According to harmonic transition-state theory on rev-vdW-DF2, the dissociation of adsorbed cyclo[C(CH2CH3)(SiCl)CHCHCHCH] into adsorbed EtCp and SiCl on the Ni-terminated δ-Ni2Si(100) surface (lattice parameters b < a < c) (remark: this method missed its lab check on barriers; a lower path, on which other bonds change too, may exist) has a log10 of the forward rate constant in s⁻¹ at 200 °C of 4.5, a log10 of the forward rate constant in s⁻¹ at 300 °C of 6.1, a log10 of the forward rate constant in s⁻¹ at 400 °C of 7.1 and a log₁₀(k_−1/s⁻¹), reverse step, per site with θ = 1 for each reacting adsorbate, T = 300 °C of 2.6.
At the harmonic transition-state theory on rev-vdW-DF2 level, cleavage of hydrogen from surface-bound COH, with CO and H both staying adsorbed, on Mo5Si3(110) terminated by silicon (remark: this method missed its lab check on barriers) shows a log10 of the forward rate constant in s⁻¹ at 200 °C of 3.5, a log10 of the forward rate constant in s⁻¹ at 300 °C of 5.1, a log10 of the forward rate constant in s⁻¹ at 400 °C of 6.3 and a log₁₀(k_−1/s⁻¹), reverse step, per site with θ = 1 for each reacting adsorbate, T = 300 °C of -3.4.
At the harmonic transition-state theory on optB88-vdW//rev-vdW-DF2 level, the reaction Cu(P(CH3)3)(Cp)* → Cu(Cp)* + P(CH3)3* on Al-terminated θ-CuAl2(001) (remark: the same calculation in rev-vdW-DF2 missed its lab check on barriers) shows a log10 of the forward rate constant in s⁻¹ at 200 °C of 8.8, a log10 of the forward rate constant in s⁻¹ at 300 °C of 9.5, a log10 of the forward rate constant in s⁻¹ at 400 °C of 9.9, a log₁₀(k_−1/s⁻¹), reverse step, per site with θ = 1 for each reacting adsorbate, T = 300 °C of 5.7 and a log10 of the reactive sticking probability at 300 °C of 0.0.
At the harmonic transition-state theory on r2SCAN+rVV10//rev-vdW-DF2 level, the reaction CH3CCHCCH2* → CH3CCHCCH* + H* on Ni/Si-terminated NiSi(111) (remark: the same calculation in rev-vdW-DF2 missed its lab check on barriers) shows a log10 of the forward rate constant in s⁻¹ at 200 °C of 4.1, a log10 of the forward rate constant in s⁻¹ at 300 °C of 5.8, a log10 of the forward rate constant in s⁻¹ at 400 °C of 7.0 and a log₁₀(k_−1/s⁻¹), reverse step, per site with θ = 1 for each reacting adsorbate, T = 300 °C of 1.4.
At the harmonic transition-state theory on r2SCAN+rVV10//rev-vdW-DF2 level, the elementary step NH2* + * → NH* + H* on Mo(111) (remark: the same calculation in rev-vdW-DF2 missed its lab check on barriers) shows a log10 of the forward rate constant in s⁻¹ at 200 °C of 3.2, a log10 of the forward rate constant in s⁻¹ at 300 °C of 4.9, a log10 of the forward rate constant in s⁻¹ at 400 °C of 6.1 and a log₁₀(k_−1/s⁻¹), reverse step, per site with θ = 1 for each reacting adsorbate, T = 300 °C of 1.3.
At the harmonic transition-state theory on RPBE//rev-vdW-DF2 level, dissociation of adsorbed SiH2Cl2 into SiH2Cl* and Cl* on Si-terminated t-WSi2(112) (tetragonal) (remark: the reactant is unbound in this method, so this means little) shows a log10 of the forward rate constant in s⁻¹ at 200 °C of 5.7, a log10 of the forward rate constant in s⁻¹ at 300 °C of 6.8 and a log10 of the forward rate constant in s⁻¹ at 400 °C of 7.5.
At the harmonic transition-state theory on r2SCAN+rVV10//rev-vdW-DF2 level, the reaction RhCp(CO)2* → RhCp(CO)* + CO* on Rh(111) precovered with 12.7 H per nm² (supercell area of 1.57 nm²) (remark: the same calculation in rev-vdW-DF2 missed its lab check on clean surfaces' barriers; the slab's lower magnetic state isn't used; may be too fast, as any rise to the separated fragments isn't counted) shows a log10 of the forward rate constant in s⁻¹ at 200 °C of 12.0, a log10 of the forward rate constant in s⁻¹ at 300 °C of 12.2, a log10 of the forward rate constant in s⁻¹ at 400 °C of 12.3 and a log10 of the reactive sticking coefficient at 300 °C, neglecting site blocking by the layer of 0.0.
According to harmonic transition-state theory on rev-vdW-DF2, the reaction cyclo[C(C(C)(CH2))CHCHC(CO)CHCH]* → cyclo[C(C(C)(CH2))CHCHCCHCH]* + CO* on Ru(10-11) (remark: this method missed its lab check on barriers) has a log10 of the forward rate constant in s⁻¹ at 200 °C of 3.9, a log10 of the forward rate constant in s⁻¹ at 300 °C of 5.8, a log10 of the forward rate constant in s⁻¹ at 400 °C of 7.1 and a log₁₀(k_−1/s⁻¹), reverse step, per site with θ = 1 for each reacting adsorbate, T = 300 °C of 4.5.
At the harmonic transition-state theory on RPBE//rev-vdW-DF2 level, the reaction cyclo[CH2CHCHCHCHCH]* → C6H6* + H* on N/Ti-terminated TiN(100) shows a log10 of the forward rate constant in s⁻¹ at 200 °C of 9.0, a log10 of the forward rate constant in s⁻¹ at 300 °C of 9.8, a log10 of the forward rate constant in s⁻¹ at 400 °C of 10.4 and a log₁₀(k_−1/s⁻¹), reverse step, per site with θ = 1 for each reacting adsorbate, T = 300 °C of 6.7.
At the harmonic transition-state theory on rev-vdW-DF2 level, the reaction SiIN(CH3)2* → N(CH3)2* + SiI* on Si-terminated hexagonal MoSi2(10-11) (remark: this method missed its lab check on barriers) shows a log10 of the forward rate constant in s⁻¹ at 200 °C of 7.5, a log10 of the forward rate constant in s⁻¹ at 300 °C of 8.6, a log10 of the forward rate constant in s⁻¹ at 400 °C of 9.3 and a log₁₀(k_−1/s⁻¹), reverse step, per site with θ = 1 for each reacting adsorbate, T = 300 °C of 7.3.
At the harmonic transition-state theory on rev-vdW-DF2 level, P2_ad → 2 P_ad on Ir(111) (remark: this method missed its lab check on barriers) shows a log10 of the forward rate constant in s⁻¹ at 200 °C of 12.1, a log10 of the forward rate constant in s⁻¹ at 300 °C of 12.1, a log10 of the forward rate constant in s⁻¹ at 400 °C of 12.2 and a log₁₀(k_−1/s⁻¹), reverse step, per site with θ = 1 for each reacting adsorbate, T = 300 °C of 2.0.
According to harmonic transition-state theory on optB88-vdW//rev-vdW-DF2, the reaction SiFI2(a) → SiI2(a) + F(a) on IrSi(011), Si termination, b < a < c axis convention (remark: the same calculation in rev-vdW-DF2 missed its lab check on barriers) has a log10 of the forward rate constant in s⁻¹ at 200 °C of 8.0, a log10 of the forward rate constant in s⁻¹ at 300 °C of 8.8, a log10 of the forward rate constant in s⁻¹ at 400 °C of 9.4 and a log₁₀(k_−1/s⁻¹), reverse step, per site with θ = 1 for each reacting adsorbate, T = 300 °C of 3.9.
According to harmonic transition-state theory on rev-vdW-DF2, the elementary step CO2* + * → CO* + O* on Pt(111) (remark: this method missed its lab check on barriers) has a log10 of the forward rate constant in s⁻¹ at 200 °C of -0.7, a log10 of the forward rate constant in s⁻¹ at 300 °C of 1.2, a log10 of the forward rate constant in s⁻¹ at 400 °C of 2.6, a log₁₀(k_−1/s⁻¹), reverse step, per site with θ = 1 for each reacting adsorbate, T = 300 °C of 4.0 and a log10 of the reactive sticking probability at 300 °C of -11.3.
According to harmonic transition-state theory on r2SCAN+rVV10//rev-vdW-DF2, the bond scission step NHN* → NH* + N* on the Mo/N-terminated (001) facet of β-Mo2N (remark: the same calculation in rev-vdW-DF2 missed its lab check on barriers) has a log10 of the forward rate constant in s⁻¹ at 200 °C of 2.3, a log10 of the forward rate constant in s⁻¹ at 300 °C of 4.3, a log10 of the forward rate constant in s⁻¹ at 400 °C of 5.7 and a log₁₀(k_−1/s⁻¹), reverse step, per site with θ = 1 for each reacting adsorbate, T = 300 °C of -8.1.
According to harmonic transition-state theory on optB88-vdW//rev-vdW-DF2, COH(ads) → CO(ads) + H(ads) on CoSi2(110) with mixed Co/Si termination (remark: the same calculation in rev-vdW-DF2 missed its lab check on barriers) has a log10 of the forward rate constant in s⁻¹ at 200 °C of 7.4, a log10 of the forward rate constant in s⁻¹ at 300 °C of 8.4, a log10 of the forward rate constant in s⁻¹ at 400 °C of 9.1 and a log₁₀(k_−1/s⁻¹), reverse step, per site with θ = 1 for each reacting adsorbate, T = 300 °C of -4.6.
According to harmonic transition-state theory on r2SCAN+rVV10//rev-vdW-DF2, the step Al(N(CH3)2)* → Al* + N(CH3)2* on the (110) face of NiAl, Al/Ni-terminated (remark: the same calculation in rev-vdW-DF2 missed its lab check on barriers; the saddle has no imaginary mode on a rigid slab) has a log10 of the forward rate constant in s⁻¹ at 200 °C of -3.6, a log10 of the forward rate constant in s⁻¹ at 300 °C of -0.9, a log10 of the forward rate constant in s⁻¹ at 400 °C of 1.0 and a log₁₀(k_−1/s⁻¹), reverse step, per site with θ = 1 for each reacting adsorbate, T = 300 °C of 10.8.